Calculated properties

atomic Cl adsorbed on α-quartz SiO2(0001) with 9.7 geminal silanols per nm², at an adsorbate coverage of 0.70 per square nanometre | ωB97M-V//r2SCAN+rVV10 (remark: the same calculation in r2SCAN+rVV10 missed its lab check) | E_slab+ads − E_slab − E_ads,free: -0.13 eV | binding energy relative to ½ Cl2 (negative = more stable than ½ Cl2): 1.12 eV
reaction Co(acac)* + O* → Co(CH3C(O)CHC(CH2)O)* + OH* on Co(0001), acac: acetylacetonate | harmonic transition-state theory on rev-vdW-DF2 (remark: this method missed its lab check on barriers; the barrier may be too low, as DFT didn't follow the whole path) | log10(kf/s⁻¹) at 200 °C, per site at unit coverages: 2.5 | log10(kf/s⁻¹) at 300 °C, per site at unit coverages: 4.3 | log10(kf/s⁻¹) at 400 °C, per site at unit coverages: 5.5 | log₁₀(k_−1/s⁻¹), reverse step, per site with θ = 1 for each reacting adsorbate, T = 300 °C: 3.5
thermal ALD of Ru on Ru(0001) from Ru(C2H5)Cp(CO)2, then HCOOH, doses: 10 Pa for 2 s then 100 Pa for 10 s, with 5 s purges | a mean-field microkinetic model on optB88-vdW//rev-vdW-DF2 (worse than guessing on published processes) (remark: this model missed its lab check; the model has no sink for the precursor's carbon, so any that stays limits growth; near this end, the cycles swing, perhaps falsely, and their mean is taken) | bottom of the ALD process temperature window, scan of 50–400 °C: 400 °C
intermediate in the aqueous cleavage of the Si-H bond of SiH(SiH3)2-H (a cluster model of silicon) by OH⁻, 1 further explicit water, etchant at 1 mol/L, associative path; at this point: adduct | ωB97M-V/SMD//B3LYP-D4 | Wiberg bond order (WBO) of the silicon–hydrogen bond to the leaving group: 0.88 | IAO atomic charge at the Si centre: 0.57 e | leaving H atom charge (IAO): -0.19 e | Wiberg bond index of the newly formed Si–O bond: 0.43
hydrogen interstitial (H_i) in a-InGaZnO4 quenched at a rate of 270 K/ps, 168-atom supercell, sample 3, EF at the CBM, referenced to ½H2 | HSE06 (relaxed in HSE06) (remark: a learned potential made the glass; not checked against measurements; includes a lasting rearrangement of the glass) | energy of formation at the most favourable site as a hydroxyl group with two neighbouring trapped electrons (charge -1): -0.08 eV
hydrogenated amorphous silicon carbide (SiC:H) with 42% H (modelled as Si40C44H60), one NO molecule, at one cell's lowest site, centred 2.46 Å from the nearest atom of the undisturbed glass, closest contact O to H 2.46 Å | r2SCAN on r2SCAN+rVV10 geometries (remark: not checked against measurements; the glass is a bond-switching model; the search can miss sites where the gas takes an electron or reacts) | energy of solution from the gas phase (negative if energetically favourable): -0.07 eV
alpha-Al2O3 [R-3c], H interstitial paired with O-site C, charge -1, C1 symmetry, local vibrational mode: the highest of 4, mainly a stretch of C-H | DFT (r2SCAN) | single-mode anharmonic fundamental ν01: 3101 cm-1 | ν_anh(0→2): 6098 cm-1 | anharmonically corrected fundamental band position after H-to-D exchange: 2288 cm-1 | ν(H)/ν(D) (anharmonic): 1.355 | anharmonic frequency shift relative to the harmonic value: -3.3 %
breakup of the free negative ion IrCl2Br2⁻ into IrCl2Br and Br⁻ fragments | ωB97M-V//ωB97X-D3(BJ) (remark: not checked against measurements) | ΔE_diss(0 K): 3.03 eV
asymmetrical tilt boundary (0 1 -1)/(-4 5 -1) in face-centered cubic iridium, tilt axis [111], misorientation 49.1° | LAK + Landauer transport (remark: the same calculation in r2SCAN missed its lab check; a form of nearly equal energy has another resistance) | AR: 0.603 fΩ m² | average reflection probability R for electrons incident from the (0 1 -1) grain: 53.8 % | average reflection probability R for electrons incident from the (-4 5 -1) grain: 55.1 % | G/A (Landauer): 0.9023 ×10¹⁵ S/m²
Ge_Ir defect 0.8 Å beneath the Si-terminated (011) surface of IrSi, off-site relaxation of Ge, indices for a cell with b < a < c | RPBE on rescaled rev-vdW-DF2 geometries (remark: the same calculation in rev-vdW-DF2 missed its lab check on pure metals; metastable, as the impurity lies lower away from the site) | E_f(Ge_Ir) with respect to solid Ge and Ir: 0.89 eV
bare W(110) slab, reaction [C4H3N]H* + HfCp(NMe2)3 → [C4H3N]Hf(C5H5)(NMe2)2* + HNMe2 (HfCp(NMe2)3 = (cyclopentadienyl)tris(dimethylamido)hafnium) at a full inhibitor layer of pyrrole (bound by pyrrole → C4H4N* + ½ H2; 4.7 per nm²), less one molecule per cell,, 1.48 nm² surface unit cell | optB88-vdW//r2SCAN+rVV10 (remark: not checked against measurements) | reaction energy from the separated reactants to the adsorbed products: -0.71 eV | reaction energy between isolated reactants and isolated products: -0.40 eV
2H-WS2 [P63/mmc], Ag on W's site | hybrid DFT (HSE06) (remark: a less sure level; less sure for a partly filled d or f shell; a lower state may be missing) | (-/2-) defect level above the top of the valence band: 1.22 eV | (-/2-) defect level below the bottom of the conduction band: 0.37 eV
gaseous IrS2, name: iridium disulfide | binary-encounter-Bethe (BEB) theory on Hartree-Fock orbitals with an ωB97M-V threshold (remark: not checked against measurements; Hartree-Fock's electronic state may differ from DFT's; spin-contaminated) | total electron impact ionisation cross-section at 10 eV: 0.0903 Å² | total electron impact ionisation cross-section at 12 eV: 0.784 Å² | total electron impact ionisation cross-section at 15 eV: 2.46 Å² | total electron impact ionisation cross-section at 20 eV: 5.38 Å² | total electron impact ionisation cross-section at 30 eV: 8.96 Å² | total electron impact ionisation cross-section at 50 eV: 11.6 Å²
HfO2/SiO2 bilayer on (001) silicon, O atom (bonded to 1 Si at 1.64 Å and 1 Hf at 1.96 Å with an angle of 128°; 2.0 Å into the amorphous SiO2 from the SiO2/HfO2 interface nearest the channel's upper face) in a stack | HSE06 ΔSCF (remark: atoms' shifts narrowly missed their lab check; one small model of the interface) | O 1s XPS chemical shift referenced to the mean line in the interior of the amorphous SiO2 above the channel: -0.65 eV
HfO2 with the monoclinic P21/c structure and 6.25% cationic substitution by Si, film constrained in plane to the (111) net of the polar phase, biaxially strained by +3%, own lowest-energy orientation, alloy modeled by one Hf30Si2O64 SQS | r2SCAN+rVV10 | unit-cell volume per cation site: 33.43 Å3 | mean in-plane stress (tensile positive): 0.3 GPa
one Na atom on free-standing monolayer 1H-MoS2 with a 21.8° tilt boundary of pentagons and heptagons, with S-S bonds | rev-vdW-DF2 on r2SCAN+rVV10 geometries (remark: not checked against measurements) | cross-layer diffusion barrier starting at the landing site: 3.13 eV